First-principles data

When PdSbAs [Pmn21] is calculated with r²SCAN+rVV10, harmonic, the single-axis r.m.s. atomic displacement √⟨u²⟩ of Sb at T = 298 K (r2SCAN with van der Waals correction) is 0.082 Å.